DFT results

Within HSE06, AuInGeS<sub>4</sub> [#82] is found to have a density of 4.991 g/cm³, a mean distance to the nearest neighbour of 2.301 Å, a lattice constant a of 5.790 Å, a lattice constant c of 10.18 Å and a mean distance from the Au site to its 4 nearest neighbours of 2.509 Å.
Within LAK, Hf3CoNi2Si3 [P3m1] (remark: doubtful: it includes the strain energy of another functional's geometry) is found to have an energy of formation of -0.30 eV/atom.